Computed values

LiNd2OsO6 in P21/c / r²SCAN / formation energy -2.7 eV/atom
Ga2MoO6 in P2/c / r²SCAN+rVV10 / formation energy -2.1 eV/atom
Sr3PtTe4 in R-3m / r²SCAN / formation energy -1.4 eV/atom
diarsenic triselenide in C2/m, No. 12 / r²SCAN+D4 / formation energy -0.1 eV/atom; vs expt.: As2Se3 (phase not stated): formation enthalpy = -103 kJ/mol (single crystal, 298.15 K, uncertainty 21 kJ/mol, direct synthesis calorimetry)
copper(II) diphosphate in P1̄, No. 2 / r²SCAN+rVV10 / formation energy -1.8 eV/atom
Ti₂NbO₅ in C2, No. 5 / r²SCAN+U / formation energy -3.0 eV/atom
NaFe₄N₄ in I4/m, No. 87 / r²SCAN / formation energy -0.2 eV/atom
Cu3RuO5 in P-1 / r²SCAN / formation energy -0.8 eV/atom
Sc2SnO5 in P21/c, no spin / r²SCAN / formation energy -3.1 eV/atom
ZnScN in Amm2 / r²SCAN / formation energy -1.4 eV/atom
VCoAs in F4̄3m, No. 216 / r²SCAN / formation energy -0.4 eV/atom
Ge₂WSe₇ in P2, No. 3 / r²SCAN / formation energy -0.3 eV/atom
Cd3SnP2S2 in P3m1 / r²SCAN+rVV10 / formation energy -0.3 eV/atom
Lu2NiCrO6 in P21/c / r²SCAN+U / formation energy -2.9 eV/atom
TcAg2Zn in P-3m1 / r²SCAN / formation energy 0.0 eV/atom
LaNbSn₂ in Pmma, No. 51 / r²SCAN / formation energy -0.5 eV/atom
AuCrF₇ in P1̄, No. 2 / r²SCAN+U+rVV10 / formation energy -1.9 eV/atom
Ca₂La₃Ge₅ in C2/m, No. 12 / r²SCAN / formation energy -0.9 eV/atom
LaCrC₂ in P6₃/mmc, No. 194 / r²SCAN / formation energy -0.1 eV/atom
AlGe₃MoN₅ in P1, No. 1 / r²SCAN / formation energy -0.5 eV/atom
Ta₅AuC₄ in R3̄m, No. 166 / r²SCAN / formation energy -0.6 eV/atom
CaCoSiH in P4/nmm, No. 129 / r²SCAN / formation energy -0.5 eV/atom
CdSb₄S₄ in P3̄m1, No. 164 / r²SCAN+D4 / formation energy -0.3 eV/atom
IrMoO5 in P-1 / r²SCAN+rVV10 / formation energy -1.6 eV/atom
CoGa₆O in P2, No. 3 / r²SCAN / formation energy -0.4 eV/atom
InNbRuS5 in P1 / r²SCAN+rVV10 / formation energy -0.9 eV/atom
AgRuO(PO4) in C2/c / HSE06+D3 / formation energy -1.4 eV/atom
magnesium hafnate in Pc, No. 7 / r²SCAN / formation energy -3.4 eV/atom
Ga₂NbO₅ in P1̄, No. 2 / r²SCAN / formation energy -2.3 eV/atom
CuV2O6 in P-1 / r²SCAN+U / formation energy -2.0 eV/atom
CuHg2AlS4 in I-4 / r²SCAN / formation energy -0.6 eV/atom
tellurite (tellurium(IV) oxide) / r²SCAN+D4 / formation energy -1.1 eV/atom; vs expt.: formation enthalpy = -323 kJ/mol (orthorhombic)